DFT results

r2SCAN on r2SCAN+rVV10 geometries gives a surface Ti atom (bonded to 6 O, and to O of the adsorbate; 3.9 Å below the adsorbate-free surface's top heavy atom) beside adsorbed atomic O on hydroxylated anatase TiO2 (001) facet with 4.7 singly coordinated OH groups per nm² (coverage 0.78 × 10¹⁴ cm⁻²) (remark: the real surface's full reconstruction is left out; a bond of the surface opens) a ground-state q_Bader(Ti) of 2.32 e and a Q_Bader of Ti (final state, incl. core-hole charge) of 2.10 e.